Computed values

Task: estimate the DFT-LDA result for the (100) facet of ZrTiO4 (zirconium titanate) (C2/m) (12.1 Å thin film).
Answer: E_vac − E_VBM 7.70 eV